{"formula": "ZnSnBiAs", "sg": "#9", "xc": "hybrid DFT (HSE06)", "theoretical direct band gap [eV]": 0.14}
{"formula": "TlBSe3", "sg": "Cc", "xc": "r2SCAN+rVV10", "theoretical direct band gap [eV]": 1.59}